DFT results

1. Al1 In1 K2 Sb2 (space group Cm, #8), superlattice with 1/1 periodicity: PET-OMAD-S (machine-learned potential) shear modulus (VRH average) 8.37 GPa, polycrystalline Young's modulus (Hill) 22.33 GPa, largest normal-mode wavenumber at the simulation cell's Brillouin-zone center 259.5 cm^-1, Poisson's ratio (Hill) 0.334, polycrystalline longitudinal sound velocity 2.971 km s⁻¹, transverse elastic wave velocity in the polycrystal 1.482 km s⁻¹
2. Co1 Ir1 Nb2 Si2 (space group P-4m2, #115), superlattice with 2/2 periodicity: DFT (PBEsol) shear modulus (VRH average) 97.57 GPa, polycrystalline Young's modulus (Hill) 254.0 GPa, Poisson's ratio (Hill) 0.302, polycrystalline longitudinal sound velocity 6.298 km s⁻¹, transverse elastic wave velocity in the polycrystal 3.356 km s⁻¹, θD from elastic constants 445.3 K